Calculated properties

Mg(OH)F [P-3m1, trigonal] by r2SCAN+rVV10 → electron effective mass for density of states calculations 0.54 m0, hole density-of-states effective mass 10.40 m0, smallest splitting between the lowest and next conduction bands near the conduction band minimum 1.97 eV, m*e along the lightest axis 0.50 m0, electron effective mass in the heaviest direction 0.66 m0, magnitude of the exchange splitting of the conduction band edge 0.00 eV
ErHfN2 [P63/mmc] by DFT (r2SCAN) → shear modulus μ 143 GPa, Young's modulus E 354 GPa
Ru4Ir6Sb11Te9 [P1, triclinic] by r2SCAN+rVV10 → bulk modulus K 127 GPa
Bi2CrO4(SeO4)2 [C2/c] by r2SCAN+rVV10 → shear modulus μ 14 GPa, Young's modulus E 34 GPa